SrFeSn<sub>2</sub>Ge (#107) was studied in DFT-r2SCAN, where its net magnetization equals 0.4 μB/atom. PdPt4 (C2/m) (+1% uniaxial strain along [010], other dimensions held) was studied in DFT-PBEsol, where its DOS within ~0.2 eV of E<sub>F</sub> equals 1.854 states/eV per atom, its E<sub>strain</sub> equals 1.719 meV atom⁻¹ and its longitudinal stress in uniaxial tension (+) or compression (−) equals 3.459 GPa. La<sub>4</sub>RhAg<sub>2</sub>In (#166) was studied in MACE-MPA-0 (machine-learned potential), where its formation energy equals -0.5 eV atom⁻¹. monoclinic tungsten trioxide (#14) ((010) in-plane biaxial strain of +1.5%, no out-of-plane cell relaxation) was studied in rev-vdW-DF2, where its calculated E<sub>gap</sub> equals 1.2 eV. In experiments on unstrained WO3 (P21/c), the band gap is 2.6 eV (bulk). Ba<sub>4</sub>CuNiF<sub>12</sub> (#12) was studied in DFT-r2SCAN, where its volume equals 15 Å3/atom. Within DFT-r2SCAN, Zn<sub>5</sub>Ir<sub>6</sub>Al (#71) is found to have a volume of 14 Å3/atom. C<sub>7</sub>H<sub>4</sub>Br<sub>2</sub>O (#11) (-1.5% (010) biaxial strain) was studied in r2SCAN+D3(BJ), where its electron effective mass equals 6.13 m_e. Within DFT (LDA), C2H10N2OTe3W (P21/c) is found to have a harmonic mean of the directional hole effective masses of 1.166 m_e. Within DFT-r2SCAN, Ag<sub>5</sub>S<sub>2</sub>Cl (#12) is found to have an electron effective mass of 0.30 m_e. BeZn2Se2Te (P3m1) (+2.25% biaxial strain in the (10-10) plane) was studied in DFT-r2SCAN, where its harmonic mean of the directional hole effective masses equals 0.329 m_e, its E<sub>strain</sub> equals 8.435 meV atom⁻¹ and its avg. in-plane stress (+ = tension) equals 2.631 GPa. Within DFT (LDA), WMo<sub>2</sub>NbO<sub>8</sub> (#10) (fixed WMo<sub>2</sub>VO<sub>8</sub> cell) is found to have a DOS within ~0.4 eV of E<sub>F</sub> of 0.413 states/eV per atom. Within EAM (force field), Ni (R-3m) is found to have an elastic stiffness constant C<sub>44</sub> of 61.02 GPa, a VRH Poisson's ratio of 0.296, a polycrystalline P-wave velocity of 5.470 km s⁻¹, a transverse acoustic velocity v<sub>T</sub> in polycrystalline form of 2.942 km s⁻¹ and a Debye temperature from elastic constants of 440.4 K. In the lab, Ni (Fm-3m) shows a longitudinal speed of sound of 5.83 km/s (298 K, isotropic average from elastic moduli) and a transverse speed of sound of 3078 m/s (293 K, unmagnetized, hard). In the lab, Ni (fcc, Fm-3m) shows a Poisson's ratio of 0.31 (298 K). In the lab, Ni (phase not stated) shows a Debye temperature of 450 K (limit as T approaches 0 K). TiW2AlC2 (P63/mmc) was studied in SevenNet-l3i5 (machine-learned potential), where its elastic stiffness constant C<sub>44</sub> equals 76.08 GPa, its VRH Poisson's ratio equals 0.330, its polycrystalline P-wave velocity equals 5.567 km s⁻¹, its transverse acoustic velocity v<sub>T</sub> in polycrystalline form equals 2.802 km s⁻¹ and its Debye temperature from elastic constants equals 403.4 K. Within DFT-HSE06, MgZnAl<sub>4</sub>Se<sub>8</sub> (#160) is found to have a calculated minimum direct band gap of 1.714 eV. Within HSE06+D3, C<sub>14</sub>H<sub>4</sub>S<sub>12</sub> (#4) (-2.4% [100] uniaxial strain) is found to have a cell length a of 6.329 Å, a b of 18.25 Å, a unit-cell edge length c of 9.044 Å, a ρ of 1.869 g cm⁻³, a mean nearest-neighbour distance of 1.432 Å and a shortest bond length from S to its first coordination sphere of 1.731 Å. Within DFT-PBEsol, TaFe<sub>6</sub>Ga (#123) (-3% [001] uniaxial strain) is found to have a net magnetization of 1.4 μB/atom.